{"compound": "near-interface Si dangling bond with three O neighbours in SiO2/Si(001) (model 2)", "system": "2.6 Å into the amorphous SiO2 from interface 1, total charge 0, reaction: Si-H + H2O → Si-OH + H2", "method": "r2SCAN meta-GGA", "remark": "one path at one site in one model; not checked against measurements", "forward barrier [eV]": 1.80}
{"compound": "•Si≡N3 defect near the interface of Si3N4 on polar-face Al0.25Ga0.75N", "system": "1.0 Å into the amorphous Si3N4 from interface 2, the N face, (000-1), of Al0.25Ga0.75N against Si3N4, total charge 0, reaction: Si• + H2O → Si-OH + H", "method": "HSE06 hybrid DFT", "remark": "one path at one site in one model; the released atom ends up bonded, not free; not checked against measurements", "forward barrier [eV]": 1.21, "reverse barrier [eV]": 0.79, "reaction energy (final less initial state) [eV]": 0.42}
{"compound": "V_O near the a-Al2O3/a-InGaZn4O7 interface", "system": "6.4 Å into the amorphous InGaZn4O7 from interface 1, total charge 0, reaction: the O vacancy + H2 → 2 H on its cations", "method": "HISS", "remark": "one path at one site in one model; not checked against measurements", "forward barrier [eV]": 1.11, "reverse barrier [eV]": 1.39, "reaction energy (final less initial state) [eV]": -0.28}
{"compound": "an N dangling bond (backed by three Ga) near the interface of Al2O3 on GaN(0001)", "system": "1.1 Å into the GaN from interface 2, the N face, (000-1), of GaN against Al2O3, total charge 0, reaction: N-H → bare N + H on a nearby anion", "method": "r2SCAN meta-GGA", "remark": "one path at one site in one model; not checked against measurements", "forward barrier [eV]": 2.15}